Computed values

| Crystal | Case | Method | Remark | Result |
|---|---|---|---|---|
| a free-standing (100) film of 6 cation layers cut from polar orthorhombic (Pca21) HfO2 | polar axis c, with 1 × (O added as a peroxide) on each face per 25 Å² cell | LDA on r²SCAN+rVV10 geometries | not checked against measurements | surface formation energy (mean of both faces, relative to the crystal and free O2 at 0 K) 1.67 J m⁻²; formation energy relative to monoclinic P21/c bulk and gas-phase O2 at 0 K 487.1 meV per cation; relative energy of the parent bulk polymorph, referenced to bulk monoclinic P21/c 48.6 meV per cation; reaction energy per O added to the bare film as a peroxide from O2 (negative if favourable) -0.384 eV; magnitude of the vacuum-level offset between the two faces 0.00 eV |
| m-ZrO2 (-111) slab in vacuum (P21/c, 5 cation layers) | with 3 NH3 taken up on each face per 44 Å² cell | LDA on r²SCAN+rVV10 geometries | not checked against measurements | surface formation energy (mean of both faces, relative to the crystal and free NH3 at 0 K) 0.00 J m⁻²; formation energy relative to monoclinic P21/c bulk and gas-phase NH3 at 0 K -0.1 meV per cation; adsorption energy per NH3 relative to the bare film (negative if favorable) -1.195 eV |
| a free-standing (001) film of 6 cation layers cut from tetragonal (P42/nmc) Hf0.5Zr0.5O2 | indexed on a 3.6 × 3.6 × 5.2 Å cell, Hf and Zr in alternate planes, with 2 × (O added as a peroxide) on each face per 26 Å² cell | HSE06 on r²SCAN+rVV10 geometries | not checked against measurements | surface formation energy (mean of both faces, relative to the crystal and free O2 at 0 K) 1.94 J m⁻²; formation energy relative to monoclinic P21/c bulk and gas-phase O2 at 0 K 641.8 meV per cation; relative energy of the parent bulk polymorph, referenced to bulk monoclinic P21/c 124.3 meV per cation; reaction energy per O added to the bare film as a peroxide from O2 (negative if favourable) 0.514 eV; magnitude of the vacuum-level offset between the two faces 0.00 eV; ionisation potential shift relative to the clean slab (measured from the bulk valence band maximum, averaged over the two faces) 1.30 eV |
| a free-standing (100) film of 8 cation layers cut from anatase (I41/amd) TiO2 | 2×1 cell, with 2 H2O taken up on each face per 72 Å² cell | one-shot HSE06 on r²SCAN+rVV10 orbitals and geometries | the same calculation in r2SCAN+rVV10 missed its lab check | surface formation energy (mean of both faces, relative to the crystal and free H2O at 0 K) 0.33 J m⁻²; adsorption energy per H2O relative to the bare film (negative if favorable) -0.806 eV |